PBEsol run on cubic Sc5CuS8 (No. 216) (remark: without LO-TO splitting) finished: highest zone-center phonon frequency = 379 cm⁻¹
r2SCAN run on cubic NiAl (nickel monoaluminide) (No. 198) (remark: without LO-TO splitting) finished: highest zone-center phonon frequency = 402 cm⁻¹
HSE06 run on rhombohedral Mg2Zn3Al (No. 166), under biaxial strain of +1.6% in the (0001) plane (remark: doubtful: the k-mesh, or the interpolation on it, may be too coarse; without LO-TO splitting) finished: highest zone-center phonon frequency = 348 cm⁻¹
r2SCAN run on trigonal InGa5Sb6 (No. 157) (remark: without LO-TO splitting) finished: highest zone-center phonon frequency = 223 cm⁻¹
r2SCAN+D3(BJ)-ATM run on cubic K2TeI6 (potassium hexaiodotellurate(IV)) (No. 225) (remark: without LO-TO splitting) finished: highest zone-center phonon frequency = 164 cm⁻¹
PBEsol run on cubic VIr3 (No. 221), uniaxially strained by +3% along [001] (remark: without LO-TO splitting) finished: highest zone-center phonon frequency = 185 cm⁻¹
HSE06 run on PbHgZn2S4 (R3m), on the lattice of CdHgZn2S4 (remark: without LO-TO splitting) finished: highest zone-center phonon frequency = 366 cm⁻¹
PBEsol run on tetragonal TaNi2Ag (No. 123) (remark: without LO-TO splitting) finished: highest zone-center phonon frequency = 212 cm⁻¹